Computed values

| Crystal | System | Theory | Result |
|---|---|---|---|
| reactant complex of the gas-phase reaction HfCp2Cl2 + C6H5OH → Hf(OC6H5)Cp2Cl + HCl | singlet; second reactant: a molecular model of a phenolic hydroxyl; surface modeled: an oxidised carbon mask, or a resist | ωB97X-D3(BJ) | S_rel (298 K, 1 bar, separated reactants as zero) -177.9 J/(mol K); Hirshfeld partial charge summed over the first reactant's atoms 0.03 e |
| the product complex of the gas-phase ligand exchange ZrF4 + AlI3 → ZrF3I + AlFI2 | singlet | ωB97X-D3(BJ) | S_rel (298 K, 1 bar, separated reactants as zero) -159.7 J/(mol K); d(F–Al) of the additional bond between the reactants 1.79 Å; Mayer bond index of the additional F–Al bond joining the two reactants 0.66; Hirshfeld partial charge summed over the first reactant's atoms -0.06 e |
| the product complex of the gas-phase ligand exchange Zn(C2H5)2 + BH3 → ZnH(C2H5) + BH2CH2CH3 | singlet | ωB97X-D3(BJ) | S_rel (298 K, 1 bar, separated reactants as zero) -153.5 J/(mol K); d(Zn–B) of the additional bond between the reactants 2.14 Å; Mayer bond index of the additional Zn–B bond joining the two reactants 0.29; d(Zn–H) of the additional bond between the reactants 1.78 Å; Mayer bond index of the additional Zn–H bond joining the two reactants 0.36; Hirshfeld partial charge summed over the first reactant's atoms 0.25 e |
| complex of Ga(CH₃)₂Cl with BCl₂CH₃ formed when Ga(CH₃)₃ and BCl₃ exchange ligands in the gas phase | S = 0 | ωB97X-D3(BJ) | S_rel (298 K, 1 bar, separated reactants as zero) -173.0 J/(mol K); d(Ga–Cl) of the additional bond between the reactants 2.39 Å; Mayer bond index of the additional Ga–Cl bond joining the two reactants 0.48; Hirshfeld partial charge summed over the first reactant's atoms 0.12 e |
| intermediate of the gas-phase ligand exchange NbF5 + Al(N(CH3)2)3 → Nb(N(CH3)2)F4 + Al(N(CH3)2)2F | S = 0, new bonds formed and old bonds not yet broken | ωB97X-D3(BJ) | S_rel (298 K, 1 bar, separated reactants as zero) -180.6 J/(mol K); Hirshfeld partial charge summed over the first reactant's atoms -0.04 e |
| reactant complex of the gas-phase abstraction Pt(MeCp)(CH3)3 + Cl → Pt(cyclo[C(CH2)CHCHCHCH])(CH3)3 + HCl | total electron spin 1/2 | ωB97X-D3(BJ) | S_rel (298 K, 1 bar, separated reactants as zero) -117.4 J/(mol K); d(Pt–Cl) of the additional bond between the reactants 2.38 Å; Mayer bond index of the additional Pt–Cl bond joining the two reactants 0.68; Hirshfeld partial charge summed over the first reactant's atoms 0.39 e; summed atomic spin populations Σρ_spin of the reactant 1 fragment 0.98 |
| TaF₅···HCOOH precursor complex on the gas-phase protolysis pathway to Ta(HCOO)F₄ + HF | S = 0 | ωB97X-D3(BJ) | S_rel (298 K, 1 bar, separated reactants as zero) -163.1 J/(mol K); Hirshfeld partial charge summed over the first reactant's atoms -0.22 e |
| product adduct of the vapor-phase abstraction step WOF₄ + H → WOF₃ + HF | total electron spin 1/2 | ωB97X-D3(BJ) | S_rel (298 K, 1 bar, separated reactants as zero) -61.8 J/(mol K); Hirshfeld partial charge summed over the first reactant's atoms -0.25 e; summed atomic spin populations Σρ_spin of the reactant 1 fragment 1.00 |
| reactant complex of the gas-phase reaction Hf(N(CH3)2)3Cp + Si(NH2)4 → Hf(NHSi(NH2)3)(N(CH3)2)3 + CpH | singlet; second reactant: a molecular model of an amino group; surface modeled: silicon nitride | ωB97X-D3(BJ) | S_rel (298 K, 1 bar, separated reactants as zero) -179.0 J/(mol K); Hirshfeld partial charge summed over the first reactant's atoms 0.02 e |
| gas-phase complex formed between MoOCl₄ and cyclic OSiH₂OSiH₂OSiH₂ before they react to yield MoO(OSiH₂OSiH₂OSiH₂Cl)Cl₃ | singlet; second reactant: a molecular model of a siloxane ring of three Si; surface modeled: silica | ωB97X-D3(BJ) | S_rel (298 K, 1 bar, separated reactants as zero) -172.0 J/(mol K); Hirshfeld partial charge summed over the first reactant's atoms 0.07 e |
| reactant complex of the gas-phase silylation Cu(Me-amd) + SiH4 → Cu(SiH3) + HMe-amd | singlet; HMe-amd: N,N'-dimethylacetamidine, Me-amd: N,N'-dimethylacetamidinate | ωB97X-D3(BJ) | S_rel (298 K, 1 bar, separated reactants as zero) -134.6 J/(mol K); d(Cu–H) of the additional bond between the reactants 1.55 Å; Mayer bond index of the additional Cu–H bond joining the two reactants 0.43; Hirshfeld partial charge summed over the first reactant's atoms 0.04 e |
| encounter complex for gas-phase conversion of MoOCl₄ and AlH₃ into MoH(O)Cl₃ and AlH₂Cl by ligand exchange | S = 0 | ωB97X-D3(BJ) | S_rel (298 K, 1 bar, separated reactants as zero) -149.7 J/(mol K); d(Mo–Al) of the additional bond between the reactants 2.79 Å; Mayer bond index of the additional Mo–Al bond joining the two reactants 0.27; d(O–Al) of the additional bond between the reactants 1.87 Å; Mayer bond index of the additional O–Al bond joining the two reactants 0.60; Hirshfeld partial charge summed over the first reactant's atoms -0.03 e |